{"formula": "SrIn5", "sg": "F-43m", "case": "neutral Sr-on-In antisite (6-fold site), 24-atom cell, In-rich", "xc": "r2SCAN+rVV10", "remark": "doubtful", "defect formation energy [eV]": 0.97}
{"formula": "Mg₃Sc₄Hf", "sg": "P4/mmm", "case": "neutral Sc on the Mg site (Sc_Mg) (site 1 of 2), 32-atom supercell, elemental reference states", "xc": "r2SCAN+D3(BJ)-ATM", "defect formation energy [eV]": 0.37}
{"formula": "Ti3PtC2", "sg": "P63/mmc", "case": "neutral Pt vacancy, 48-atom cell, from the pure elements", "xc": "r2SCAN", "defect formation energy [eV]": 2.36}
{"formula": "TlGaF6", "sg": "R-3", "case": "neutral F vacancy, 32-atom cell, from the pure elements", "xc": "LDA", "remark": "doubtful: it includes the strain energy of another functional's geometry", "defect formation energy [eV]": 3.64}